First-principles data

Within r²SCAN+rVV10, SnAsP (Pbam) is found to have a highest Γ-point phonon frequency without LO–TO splitting of 337 1/cm, a wavenumber of the most intense infrared absorption band of 308 1/cm, a strength of the most intense infrared absorption line normalised to the summed strength of all lines of 46 %, a band strength A of the most intense infrared absorption of 240 km/mol per formula unit and a total IR intensity per unit volume of 6.82 km/mol per Å³.
Fe2SrO4 (Pnma) was studied in r²SCAN+U, where its formation energy from the elements equals -2.12 eV/atom.
Within r²SCAN+rVV10, for the best-conducting or the mean polarisation, Mg2La8P3S6 (P2/m) is found to have a ħω_p of the lowest plasmon (most conductive polarisation or polarisation average) of 1.96 eV.
Sn6Co4Te3S3 (R-3) was studied in DFT-r2SCAN, where its mean atomic volume equals 21.5 Å^3/atom.
Within Boltzmann equation in the hybrid HSE06, CrFeO3 (R3c) (temperature: 300) is found to have an average phonon linewidth-to-frequency ratio at room temperature from the Boltzmann transport equation with HSE06 of 1.13 % and a κC/(κP + κC) at room temperature (phonon BTE, HSE06) of 1.59 %.
GeAsSe (Pnna) was studied in r²SCAN+D4, where its total magnetic moment per atom equals 0.00 μ_B/atom.
Within r²SCAN, from the Fermi surface, Al3Zn5Ag3 (P3m1) is found to have a mean free-carrier plasma frequency ωpl of 6.54 eV.
Within DFT-r2SCAN, Mg12La (I4/mmm) is found to have a total magnetic moment per atom of 0.00 μ_B/atom.